{"formula": "Q³ α-cristobalite SiO₂(101) surface (4.9 SiOH nm⁻²)", "case": "band of the Si-O stretch of OH bonded to Hf and Si (one mode per cell) at the reacting site after the step Ge-O-H* + Hf(NMe2)4 → Ge-O-Hf(NMe2)3* + HNMe2 (earlier: GeCl4 binds at O-H and loses Cl as HCl, then H2O replaces the grafted group's Cl with OH, releasing HCl (three times)), 1.6 nm² supercell", "xc": "rev-vdW-DF2", "remark": "the product may have lower forms", "mean bond distance of the stretching bonds [Å]": 1.665}
{"formula": "H-terminated In₀.₅Ga₀.₅P(001)-(2×2)", "case": "band of the P-P stretch of PH2 bonded to P (one mode per cell) at the reacting site after the step PH3(g) + H* → PH2* + H2(g) (at a surface P atom; with one H on each dimer), 1.3 nm² supercell", "xc": "r²SCAN+rVV10", "remark": "the product may have lower forms", "mean bond distance of the stretching bonds [Å]": 2.186, "axial component of the bond's Cartesian interatomic force constant [eV/Å²]": 9.8}
{"formula": "hydroxylated α-Al₂O₃(0001) surface with 15.3 bridging OH groups per nm²", "case": "band of the O-H stretch of hydrogen-bonded OH bonded to two Al (the highest in wavenumber of 4 such; one mode per cell) at the reacting site after the step O-H* + (O)2HfCl2* → (O)3HfCl* + HCl (earlier: HfCl4 binds at O-H and loses Cl as HCl, then the grafted group loses Cl as HCl to another O-H), 1.4 nm² supercell", "xc": "r²SCAN+rVV10", "remark": "the product may have lower forms", "mean bond distance of the stretching bonds [Å]": 0.958, "axial component of the bond's Cartesian interatomic force constant [eV/Å²]": 50.1, "H···O hydrogen-bond length [Å]": 2.19}
{"formula": "Mo(110), with half a layer of O in threefold hollows (2×1)", "case": "band of the antisymmetric N-H stretch of NH2 bonded to Mo and N (one mode per cell) at the reacting site after the step N2H4 → NHNH2* + H* (N2H4 dissociates at a bond to H), 1.1 nm² cell", "xc": "rev-vdW-DF2", "remark": "the product may have lower forms", "mean bond distance of the stretching bonds [Å]": 1.032}
{"formula": "a-InGaZnO₄ terminated by OH at an areal density of 6.9 nm⁻²", "case": "band of the O-H stretch of hydrogen-bonded OH bonded to Ga and In (one mode per cell) at the reacting site after the step O-H* + AlMe3 → O-AlMe2* + CH4, 1.2 nm² supercell", "xc": "DFT-PBEsol", "remark": "one small patch, and a learned potential made the glass; the product may have lower forms", "mean bond distance of the stretching bonds [Å]": 0.996}
{"formula": "bare InAs(110)", "case": "band of the Mo-Cl stretch of Cl bonded to Mo (one mode per cell) at the reacting site after the step MoO2Cl2 → MoO2Cl* + Cl*, 1.6 nm² cell", "xc": "DFT-PBEsol", "remark": "the product may have lower forms", "mean bond distance of the stretching bonds [Å]": 2.232}
{"formula": "β-Si₃N₄(0001) functionalized with NH₂ at 6.0/nm² and NH at 6.0/nm²", "case": "band of the antisymmetric N-H stretch of weakly hydrogen-bonded NH2 bonded to Hf and Si (the lower in wavenumber of 2 such; one mode per cell) at the reacting site after the step N-H* + N-HfCl3* → (N)2HfCl2* + HCl (earlier: HfCl4 binds at N-H and loses Cl as HCl), 1.5 nm² supercell", "xc": "rev-vdW-DF2", "remark": "the product may have lower forms", "mean bond distance of the stretching bonds [Å]": 1.029}
{"formula": "Si(111) covered with hydrogen except at the reacting site", "case": "band of the Si-Cl stretch of Cl bonded to Si (one mode per cell) at the reacting site after the step SiHCl3(g) → SiHCl2* + Cl* (at two neighbouring top atoms (bare Si and bare Si)), 1.2 nm² supercell", "xc": "rev-vdW-DF2", "remark": "the product may have lower forms", "mean bond distance of the stretching bonds [Å]": 2.102}